Computed values

## Ru2CoNi in P-6m2, (11-20)-oriented surface, 5.2 Å thick layer
HSE06 hybrid DFT results
magnetization M: 1.7 μB per atom